Computed values

Zr adatom on free-standing 1L 1H-MoSe2 with one top-face Se atom exchanged for O / HSE06+rVV10 on r2SCAN+rVV10 geometries (remark: the same calculation in r2SCAN+rVV10 missed its lab check; a lower state that displaces an atom of the sheet isn't counted) / binding energy at the most stable site, relative to the free atom (positive = bound): 4.67 eV / energy of the most strongly bound site measured from the adatom state on the pristine sheet: -2.09 eV
cubic Cu [Fm-3m], Mn-Ru pair (Mn on Cu's site and Ru on Cu's site), 2.50 Å pair in a 108-site cell, parent sites 2.53 Å apart, 4 host atoms common to both first shells / r²SCAN (remark: this method missed its lab check on indium's pairs in Cu and Ag) / binding energy E_b (positive values indicate an attractive interaction): 0.209 eV
one Se atom on free-standing monolayer h-BN with a four-atom hole (one B and its three neighbours) / r2SCAN+rVV10 (remark: barely checked against measurements) / binding energy at the most stable site (relative to the free atom, positive if bound): 4.39 eV / ΔE_trap at the deepest site (relative to a pristine-sheet adatom, negative if trapped): -3.94 eV
cubic Ir [Fm-3m], Cl-O pair (Cl off-centre on a vacant Ir site and O off-centre on a vacant Ir site), supercell, N_sites = 108 / RPBE on rescaled r2SCAN geometries (remark: the same calculation in r2SCAN missed its lab check on indium's pairs in Cu and Ag; may include binding to the vacancies beside the guests; the two sharing one site, which wasn't tried, may be lower; the interaction reaches far, so further shells and periodic images may matter) / maximum binding energy among the configurations examined (attraction positive): 1.717 eV
RuAl [Pm-3m], F-O pair (F off-centre on a vacant Ru site and interstitial O), CsCl type structure, 108-site supercell, 2.90 Å apart, sharing no host neighbours, F beside 2 Al, O beside 2 Al / r²SCAN (remark: not checked against measurements; may include binding to the vacancy beside F) / binding energy E_b (positive values indicate an attractive interaction): 1.175 eV
cubic Mo [Im-3m], W-C pair (W on Mo's site and interstitial C), supercell of 108 sites, pair distance 3.54 Å, 2 shared host neighbours, C with 6 neighbouring Mo / RPBE on rescaled r2SCAN geometries (remark: not checked against measurements) / binding energy E_b (positive values indicate an attractive interaction): -0.005 eV
one Al atom on free-standing pristine monolayer 1H-WSe2, at 6% biaxial tension / rev-vdW-DF2 on r2SCAN+rVV10 geometries (remark: the same calculation in r2SCAN+rVV10 missed its lab check; at its deepest site the atom has taken the place of one W, which it pushed off) / binding energy at the most stable site, relative to the free atom (positive = bound): 2.15 eV
tetragonal CuAl2 [I4/mcm], Si-C pair (Si on Cu's site and interstitial C), θ structure, 96-site cell, d = 3.22 Å, no host atom neighbouring both, C with 4 Al neighbours / RPBE on rescaled r2SCAN geometries (remark: not checked against measurements; the lone Si has another site of nearly the same energy; may not be converged with the k-mesh) / binding energy E_b (positive values indicate an attractive interaction): -0.007 eV
single Re adatom on a free-standing pristine 1T-PtS2 monolayer / r2SCAN+rVV10 (remark: this method missed its lab check; may not be converged; at its deepest site the atom has taken the place of one Pt, which it pushed off) / binding energy at the most stable site, relative to the free atom (positive = bound): 4.94 eV / lowest-energy-site energy with respect to bulk rhenium: 3.02 eV
single Na adatom on freestanding graphene with one C vacancy, lattice expanded 4% in both in-plane directions / rev-vdW-DF2 on r2SCAN+rVV10 geometries (remark: the same calculation in r2SCAN+rVV10 missed its lab check) / binding energy at the most stable site, relative to the free atom (positive = bound): 2.25 eV / saddle-point energy for permeation relative to the free atom: 1.86 eV / energy of the most strongly bound site measured from the adatom state on the pristine sheet: -1.16 eV / energy of the penetration transition state referenced to the adatom on the pristine sheet: 2.95 eV
single Zn atom on freestanding 1H-MoTe2 monolayer with one Te vacancy in the top Te layer / HSE06+rVV10 on r2SCAN+rVV10 geometries (remark: the same calculation in r2SCAN+rVV10 missed its lab check) / binding energy at the most stable site, relative to the free atom (positive = bound): 2.16 eV / saddle-point energy for permeation relative to the free atom: 1.02 eV / energy of the most strongly bound site measured from the adatom state on the pristine sheet: -1.91 eV / energy of the penetration transition state referenced to the adatom on the pristine sheet: 1.28 eV
hexagonal Ru [P63/mmc], N-P pair (interstitial N and P on Ru's site), supercell, N_sites = 96 / PBEsol on rescaled r2SCAN geometries (remark: not checked against measurements; the interaction reaches far, so further shells and periodic images may matter) / maximum binding energy among the configurations examined (attraction positive): 1.026 eV
single B atom on a freestanding 1H-WS2 monolayer with one S vacancy in the top surface / rev-vdW-DF2 on r2SCAN+rVV10 geometries (remark: barely checked against measurements) / binding energy at the most stable site (relative to the free atom, positive if bound): 5.05 eV / ΔE_trap at the deepest site (relative to a pristine-sheet adatom, negative if trapped): -3.02 eV
lone strontium atom on a free-standing one-layer 1H-NbS2 membrane with one vacant S column (two S atoms missing) / rev-vdW-DF2 (remark: the same calculation in r2SCAN+rVV10 missed its lab check; a lower state that displaces an atom of the sheet isn't counted; a site away from the opening is lower) / binding energy at the most stable site, relative to the free atom (positive = bound): 4.59 eV / lowest-energy-site energy with respect to bulk strontium: -3.01 eV / energy of the most strongly bound site measured from the adatom state on the pristine sheet: 0.52 eV
single Nb atom on free-standing ML h-BN with an N-rich 5-7 tilt grain boundary (N-N bonds, misorientation 21.8°) / rev-vdW-DF2 on r2SCAN+rVV10 geometries (remark: the same calculation in r2SCAN+rVV10 missed its lab check) / binding energy at the most stable site, relative to the free atom (positive = bound): 3.99 eV / energy of the most strongly bound site measured from the adatom state on the pristine sheet: -2.96 eV
one cadmium atom on free-standing monolayer 1H-WSe2 with a vacancy of one tungsten and three of its selenium neighbours (cut from the upper face) / RPBE on r2SCAN+rVV10 geometries (remark: the same calculation in r2SCAN+rVV10 missed its lab check) / binding energy at the most stable site, relative to the free atom (positive = bound): 0.20 eV / saddle-point energy for permeation relative to the free atom: 0.25 eV / energy of the most strongly bound site measured from the adatom state on the pristine sheet: -0.35 eV / energy of the penetration transition state referenced to the adatom on the pristine sheet: 0.11 eV